Computed values

* monoclinic HfO₂ in P2₁/c, (Cuᵢ + Ca_{Hf}) complex, global-minimum configuration found for each charge state: HSE06 (remark: not checked against measurements) relaxation volume for q = +1, EF at the VBM 12.0 Å^3, relaxation volume at charge +1, Fermi level at the bottom of the conduction band 12.1 Å^3, slope of defect formation energy vs. (001) biaxial tensile strain, charge state +1, Fermi level at VBM -224 meV/%, strain sensitivity of the charged-state formation energy at the VBM, q = +1, uniaxial tensile stress along [100], signed per unit tensile strain -121 meV/%
* Si₂N₂O in Cmc2₁, (Hᵢ + N_{O}) complex, global-minimum configuration found for each charge state: HSEsol (remark: the pair may not be bound; not checked against measurements) relaxation volume for q = -2, EF at the VBM 10.9 Å^3, relaxation volume at charge -2, Fermi level at the bottom of the conduction band -8.0 Å^3, slope of defect formation energy vs. (001) biaxial tensile strain, charge state -2, Fermi level at VBM -225 meV/%, strain sensitivity of the charged-state formation energy at the VBM, q = -2, uniaxial tensile stress along [100], signed per unit tensile strain -180 meV/%
* AlN, (Li_{Al} + Ca_{Al}) complex, global-minimum configuration found for each charge state: r2SCAN (remark: not checked against measurements) relaxation volume for q = -2, EF at the VBM 14.9 Å^3, relaxation volume at charge -2, Fermi level at the bottom of the conduction band 1.4 Å^3, slope of defect formation energy vs. (001) biaxial tensile strain, charge state -2, Fermi level at VBM -615 meV/%, strain derivative of the defect formation energy for uniaxial stress along [100] (tensile strain positive), charge state -2, EF at the VBM, minimum over defect orientations -221 meV/%, strain coefficient of the formation energy (tension positive) for uniaxial loading along [100] with free lateral relaxation, most positive over orientations, charge -2, Fermi level at EV -215 meV/%
* α-quartz SiO₂ in P3₂21, (Zr_{Si} + Sn_{Si}) complex, global-minimum configuration found for each charge state: HSE06 (remark: not checked against measurements) relaxation volume for q = +1, EF at the VBM 11.7 Å^3, relaxation volume at charge +1, Fermi level at the bottom of the conduction band 28.5 Å^3
* Si, (Nᵢ + Bi_{Si}) complex, global-minimum configuration found for each charge state: r2SCAN relaxation volume ΔV_rel of the 0 charge state 23.2 Å^3, minimum dE_f/dε over defect orientations for biaxial tensile strain in the (001) plane, charge state 0 -208 meV/%, maximum dE_f/dε over defect orientations for biaxial tensile strain in the (001) plane, charge state 0 -118 meV/%, strain derivative of the defect formation energy for uniaxial stress along [110] (tensile strain positive), charge state 0, minimum over defect orientations -140 meV/%, strain derivative of the defect formation energy for uniaxial stress along [110] (tensile strain positive), charge state 0, maximum over defect orientations -27 meV/%
* hafnon (HfSiO₄), (N_{O} + B_{Si}) complex, global-minimum configuration found for each charge state: r2SCAN (remark: not checked against measurements) relaxation volume for q = -1, EF at the VBM -4.0 Å^3, relaxation volume at charge -1, Fermi level at the bottom of the conduction band -8.0 Å^3
* wurtzite GaN in P63mc, Be on Ga's site next to interstitial H, in its lowest form at each charge: r2SCAN (remark: not checked against measurements) relaxation volume ΔV_rel of the 0 charge state -1.7 Å^3, rate of change of formation energy with (001) in-plane biaxial tensile strain at charge 0 133 meV/%, dE_f/dε (uniaxial stress ∥ [100], tensile ε > 0, q = 0) 45 meV/%
* GaP, Geᵢ, most stable configuration on the diffusion path: PBEsol (remark: a rival form or path lies close; not checked against measurements) relaxation volume ΔV_rel of the 0 charge state 24.7 Å^3
* α-Al₂O₃ in R-3c, (Cuᵢ + C_{O}) complex, global-minimum configuration found for each charge state: r2SCAN (remark: not checked against measurements) relaxation volume ΔV_rel of the 0 charge state 15.9 Å^3
* cubic diamond (C), (O_{C} + Mg_{C}) complex, global-minimum configuration found for each charge state: DD-r²SCAN (remark: the spin is unsure) relaxation volume ΔV_rel of the 0 charge state 12.0 Å^3, minimum dE_f/dε over defect orientations for biaxial tensile strain in the (001) plane, charge state 0 -695 meV/%, maximum dE_f/dε over defect orientations for biaxial tensile strain in the (001) plane, charge state 0 -494 meV/%, strain derivative of the defect formation energy for uniaxial stress along [110] (tensile strain positive), charge state 0, minimum over defect orientations -365 meV/%, strain derivative of the defect formation energy for uniaxial stress along [110] (tensile strain positive), charge state 0, maximum over defect orientations -200 meV/%
* rutile SnO₂, (Nb_{Sn} + In_{Sn}) complex, global-minimum configuration found for each charge state: r2SCAN (remark: not checked against measurements) relaxation volume ΔV_rel of the 0 charge state 2.0 Å^3, rate of change of formation energy with (001) in-plane biaxial tensile strain at charge 0 -41 meV/%, dE_f/dε (uniaxial stress ∥ [100], tensile ε > 0, q = 0) -8 meV/%
* beta-Ga₂O₃, (Fe_{Ga} + Cl_{O}) complex, global-minimum configuration found for each charge state: HSE06 (remark: not checked against measurements) relaxation volume for q = +1, EF at the VBM 11.3 Å^3, relaxation volume at charge +1, Fermi level at the bottom of the conduction band 18.7 Å^3
* GaAs, (V_{As} + Si_{Ga}) complex, global-minimum configuration found for each charge state: HSE06 (remark: the pair may not be bound) relaxation volume for q = +2, EF at the VBM 4.9 Å^3, relaxation volume at charge +2, Fermi level at the bottom of the conduction band 42.4 Å^3, slope of defect formation energy vs. (001) biaxial tensile strain, charge state +2, Fermi level at VBM -25 meV/%, strain derivative of the defect formation energy for uniaxial stress along [110] (tensile strain positive), charge state +2, EF at the VBM, minimum over defect orientations -16 meV/%, strain coefficient of the formation energy (tension positive) for uniaxial loading along [110] with free lateral relaxation, most positive over orientations, charge +2, Fermi level at EV -9 meV/%
* NbAl₃ in I4/mmm, S interstitial migration, top of the in-plane migration barrier, (001) plane, S in a 4Al+2Nb environment, host Al off-lattice: r2SCAN (remark: rough, from a coarse k-mesh) relaxation volume 23.4 Å^3
* 4H-SiC in P6₃mc, (Hᵢ + N_{C}) complex, global-minimum configuration found for each charge state: DD-r²SCAN (remark: the pair may not be bound; not checked against measurements) relaxation volume for q = +2, EF at the VBM -0.2 Å^3, relaxation volume at charge +2, Fermi level at the bottom of the conduction band 0.8 Å^3, slope of defect formation energy vs. (001) biaxial tensile strain, charge state +2, Fermi level at VBM -58 meV/%, strain derivative of the defect formation energy for uniaxial stress along [100] (tensile strain positive), charge state +2, EF at the VBM, minimum over defect orientations -63 meV/%, strain coefficient of the formation energy (tension positive) for uniaxial loading along [100] with free lateral relaxation, most positive over orientations, charge +2, Fermi level at EV 0 meV/%
* diamond-cubic Ge in Fd-3m, As on Ge's site next to As on Ge's site, in its lowest form at each charge: DD-r²SCAN (remark: the pair may not be bound) relaxation volume for q = +1, EF at the VBM 8.1 Å^3, relaxation volume at charge +1, Fermi level at the bottom of the conduction band 15.9 Å^3, slope of defect formation energy vs. (001) biaxial tensile strain, charge state +1, Fermi level at VBM -49 meV/%, strain derivative of the defect formation energy for uniaxial stress along [110] (tensile strain positive), charge state +1, EF at the VBM, minimum over defect orientations -54 meV/%, strain coefficient of the formation energy (tension positive) for uniaxial loading along [110] with free lateral relaxation, most positive over orientations, charge +1, Fermi level at EV 6 meV/%